Simulation summary

| Compound | Symmetry | Theory | Result |
|---|---|---|---|
| SrAg2SiF8 | P2/m | r2SCAN | EFG Vzz (Si) -1.34 ×10²¹ V/m²; Si quadrupolar asymmetry parameter ηQ 0.64 |
| strontium ruthenium silicide (SrRuSi3) | I4mm | r2SCAN | EFG Vzz (Sr) 2.24 ×10²¹ V/m²; Sr quadrupolar asymmetry parameter ηQ 0.00; absolute value of eQV_zz/h at the strontium nucleus 16.5 MHz; highest Sr NQR frequency 2.75 MHz; EFG Vzz (Ru) -1.76 ×10²¹ V/m²; Ru quadrupolar asymmetry parameter ηQ 0.00 |
| Sc-Mn-Al compound ScMn2Al10 | Cmcm | r2SCAN | EFG Vzz (Sc) -0.33 ×10²¹ V/m²; Sc quadrupolar asymmetry parameter ηQ 0.91; absolute value of eQV_zz/h at the scandium nucleus 1.76 MHz; highest Sc NQR frequency 0.343 MHz; EFG Vzz (Mn) 1.19 ×10²¹ V/m²; Mn quadrupolar asymmetry parameter ηQ 0.93 |
| chromium cobalt aluminum germanide (Cr4Co8Al3Ge) | R-3m | r2SCAN | EFG Vzz (Ge) -0.03 ×10²¹ V/m² |